At the r²SCAN level, K2InGaSn4 in Cc shows a density of 5.00 g/cm³ and a cohesive energy of 2.76 eV/atom.
According to r²SCAN, Ti10O13N3 in #8 has a density of 4.34 g/cm³, an energy above competing phases of 45 meV/atom, a cohesive energy of 6.71 eV/atom and a states at Fermi level of 0.20 per eV per atom.
At the r²SCAN level, V3ZnC2 in #194 shows a density of 6.15 g/cm³, an energy above competing phases of 21 meV/atom, a cohesive energy of 5.62 eV/atom and a states at Fermi level of 0.48 per eV per atom.
According to r²SCAN, NiGaSi in #216 has a density of 6.26 g/cm³, an energy above competing phases of 23 meV/atom, a cohesive energy of 4.41 eV/atom and a states at Fermi level of 0.30 per eV per atom.
At the r²SCAN+rVV10 level, half-Heusler LiMgSb in #216 shows a density of 3.52 g/cm³, an energy above competing phases of -87 meV/atom and a cohesive energy of 2.76 eV/atom.
At the r²SCAN+rVV10 level, Bi3PdGe2Sb3O18 in #149 shows a density of 7.38 g/cm³, an energy above competing phases of 15 meV/atom and a cohesive energy of 4.48 eV/atom.
At the r²SCAN+rVV10 level, K2LiTaSe2S2 in #42 shows a density of 3.92 g/cm³, an energy above competing phases of 29 meV/atom and a cohesive energy of 4.26 eV/atom.
According to r²SCAN+rVV10, ordered Ag3Sn1.5Ge2Si1.5P6 in #146 has a density of 5.19 g/cm³, an energy above competing phases of -1 meV/atom and a cohesive energy of 3.78 eV/atom.
According to r²SCAN, TiTa2W in #216 has a density of 14.48 g/cm³, a cohesive energy of 7.10 eV/atom and a states at Fermi level of 1.412 per eV per atom.
According to r²SCAN, indium monosulfide (InS) in #12 has a density of 4.44 g/cm³, an energy above competing phases of 45 meV/atom and a cohesive energy of 3.34 eV/atom. Experiment gives InS (Pnnm) a density of 5.18 g/cm³.
At the r²SCAN level, Na2GdYSe4 in #166 shows a density of 4.88 g/cm³, an energy above competing phases of 0 meV/atom and a cohesive energy of 4.53 eV/atom.
At the r²SCAN level, Hf4Pd3Se in #38 shows a density of 12.49 g/cm³, an energy above competing phases of 135 meV/atom, a cohesive energy of 5.75 eV/atom and a states at Fermi level of 0.62 per eV per atom.
According to r²SCAN+rVV10, Ba5O3Se2 in Immm has a density of 5.43 g/cm³, an energy above competing phases of 71 meV/atom and a cohesive energy of 5.09 eV/atom.
At the r²SCAN level, CsPd2P2 in I4/mmm shows a density of 5.57 g/cm³, an energy above competing phases of 80 meV/atom, a cohesive energy of 3.66 eV/atom and a states at Fermi level of 0.43 per eV per atom.
At the r²SCAN+D4 level, 1T-silicon ditelluride in #164 shows a density of 5.58 g/cm³, an energy above competing phases of 131 meV/atom and a states at Fermi level of 0.49 per eV per atom. In experiments on SiTe2 (CdI2 type, P-3m1), the density is 4.39 g/cm³ (pycnometry).
According to r²SCAN+rVV10, LiGeNbO5 in P21/c has a density of 4.18 g/cm³, an energy above competing phases of 39 meV/atom and a cohesive energy of 5.78 eV/atom.
According to r²SCAN, Pd3Ag2Zn in #123 has a density of 10.82 g/cm³, an energy above competing phases of 8 meV/atom, a cohesive energy of 3.51 eV/atom and a states at Fermi level of 0.29 per eV per atom.
According to PBEsol, TlTiSe2 in P63/mmc has a density of 7.54 g/cm³, an energy above competing phases of 21 meV/atom and a states at Fermi level of 0.65 per eV per atom.
According to r²SCAN, Ru2TiGe in Fm-3m has a density of 9.73 g/cm³, an energy above competing phases of -208 meV/atom and a cohesive energy of 6.05 eV/atom.
At the r²SCAN+rVV10 level, Li2Cd3GeTe3Se2S in P1 shows a density of 5.11 g/cm³, an energy above competing phases of 39 meV/atom and a cohesive energy of 2.97 eV/atom.
At the r²SCAN+rVV10 level, LiCu4B10C10N10I5 in Pm shows a density of 3.56 g/cm³, an energy above competing phases of 32 meV/atom and a cohesive energy of 6.12 eV/atom.
According to r²SCAN, Sr3Ir2O8 in P21/m has a density of 6.67 g/cm³, an energy above competing phases of 81 meV/atom and a cohesive energy of 5.17 eV/atom.
At the r²SCAN level, TiTa3 in #12 shows a density of 13.74 g/cm³, an energy above competing phases of 36 meV/atom, a cohesive energy of 7.11 eV/atom and a states at Fermi level of 1.18 per eV per atom.
At the r²SCAN level, SrMgSnO4 in #26 shows a density of 5.72 g/cm³, an energy above competing phases of 72 meV/atom and a cohesive energy of 5.12 eV/atom.
At the r²SCAN level, HfTaB2 in #38 shows a density of 13.18 g/cm³, an energy above competing phases of 10 meV/atom, a cohesive energy of 7.51 eV/atom and a states at Fermi level of 0.30 per eV per atom.
At the r²SCAN level, LaAg6In6 in P4/nbm shows a density of 8.34 g/cm³, a cohesive energy of 2.87 eV/atom and a states at Fermi level of 0.338 per eV per atom.
At the r²SCAN level, Li2PdAg in #225 shows a density of 6.76 g/cm³, an energy above competing phases of -3 meV/atom, a cohesive energy of 2.82 eV/atom and a states at Fermi level of 0.25 per eV per atom.
At the r²SCAN+rVV10 level, SrSe2 in I4/mcm shows a density of 4.97 g/cm³ and a cohesive energy of 4.03 eV/atom.
According to r²SCAN+rVV10, Ca3AlSb3 in #62 has a density of 4.15 g/cm³, an energy above competing phases of -13 meV/atom and a cohesive energy of 3.70 eV/atom. When it is measured, the density is 4.14 g/cm³ (orthorhombic, calculated from X-ray cell).
At the HSE06 level, ordered W0.875Mo0.125Te2 in #187 shows a density of 8.73 g/cm³ and an energy above competing phases of 27 meV/atom.
According to r²SCAN, Sc2Tc3Ni in #194 has a density of 7.65 g/cm³, an energy above competing phases of 9 meV/atom, a cohesive energy of 5.60 eV/atom and a states at Fermi level of 0.82 per eV per atom.
At the r²SCAN+rVV10 level, Cs2GeCl2F2 in Pnma shows a density of 3.59 g/cm³, an energy above competing phases of 55 meV/atom and a cohesive energy of 3.74 eV/atom.